Within HSE06 on r²SCAN geometries, an In atom (bonded to 5 O; 3.95 Å from the defect) at an O vacancy (charge 0; the missing O was bonded to 2 Ga and 1 Zn; nearest metals Zn at 1.5 Å, Ga at 1.5 Å, Ga at 2.6 Å, In at 3.3 Å and In at 3.8 Å) in low-density non-crystalline InGaZnO4 (mass density 5.24 g/cm³) (remark: such values missed their lab check, which had only other elements; a learned potential made the glass; includes a lasting rearrangement of the glass) is found to have a ¹¹⁵In NMR quadrupolar coupling parameter C_Q of -289 MHz.
Within RPBE//rev-vdW-DF2, *AlCl2 → *AlCl + *Cl on the Al/Ir-terminated IrAl(110) facet (remark: this method puts whole depositions too far uphill) is found to have a reaction energy E_rxn, non-interacting separate adsorbates of 0.18 eV.
the WO2(C2H5)Cl···Zn(C2H5)Cl product complex formed by gas-phase ligand exchange between WO2Cl2 and Zn(C2H5)2 (spin singlet) was studied in ωB97X-D3(BJ), where its S − ΣS(free reactants) at 298 K, 1 bar equals -175.3 J/(mol K), its internuclear distance R(O–Zn) of the additional bond between the two reactant fragments equals 2.03 Å, its order of the additional oxygen-zinc bond between the two reacting species from Mayer analysis equals 0.40 and its total Hirshfeld charge of the reactant 1 fragment equals -0.28 e.
the asymmetric 67° grain boundary (-4 7 -1)/(1 -6 13) in C11b MoSi2 was studied in PBEsol + Landauer transport (remark: the same calculation in r2SCAN missed its lab check on pure metals' clean boundaries; a form of nearly equal energy has another resistance; sensitive to the cell, as the crystal has few channels), where its resistance–area product (RA) equals 47.0 fΩ m², its average reflection probability R for electrons incident from the (-4 7 -1) grain equals 85.0 %, its average reflection probability R for electrons incident from the (1 -6 13) grain equals 87.9 % and its Landauer conductance divided by cross-sectional area equals 0.01840 ×10¹⁵ S/m².
the reaction Ru(Me-amd)2(CO)2(g) + 1/2 SiH(CH3)3(g) → Ru(s) + 1/2 Si(CH3)3(N(C(CH3)(NCH3))(CH3))(g) + 2 CH3NHCHCH2(g) + 2 CO(g) + 1/2 N2(g) (Me-amd: N,N'-dimethylacetamidinate) was studied in RPBE//rev-vdW-DF2 (remark: this method missed its lab check, putting depositions too far uphill), where its electronic energy of reaction equals 1.77 eV, its Gibbs free energy change at 200 °C for gaseous reactants and products each at 1 bar equals -0.85 eV, its Gibbs free energy change at 300 °C for gaseous reactants and products each at 1 bar equals -1.36 eV and its Gibbs free energy change at 400 °C for gaseous reactants and products each at 1 bar equals -1.86 eV.
Within RPBE, a substitutional Sb atom in niobium metal (remark: the same calculation in PBEsol missed its lab check) is found to have a trace of the relaxation volume tensor of 2.6 Å³, a rate of change of formation energy with (110) in-plane biaxial tensile strain of -14 meV/% and a ∂E_form/∂ε for [100] uniaxial loading with free lateral relaxation, tensile strain positive of -8 meV/%.
Within r²SCAN+rVV10, H2O adsorbed on bare tetragonal SrTiO3(001), TiO2-ended (coverage 0.83 per nm², intact) (remark: the real surface's reconstruction is left out) is found to have a d_min(O_ads-Ti_surf) of 2.17 Å, a closest H···O hydrogen-bonding contact from adsorbate O-H to the acceptor O of 1.96 Å and a largest change in O-H bond length on adsorption of 0.019 Å.
Within r²SCAN-D4//rev-vdW-DF2, the sublimation 2 Zn(C4H7O2)2(s) → Zn2C16H28O8(g) (C4H7O2 has SMILES CC(C)C(=O)[O-]) (chain structure, space group P21, 4 formula units per primitive cell) (remark: the same calculation in rev-vdW-DF2 missed its lab check on differences between like compounds; the volume may be wrong, to judge by measurements) is found to have an electronic sublimation energy (no vibrational corrections) of 236.7 kJ mol⁻¹ and a sublimation enthalpy at 298 K from the static energy with a −2RT correction of 231.7 kJ mol⁻¹.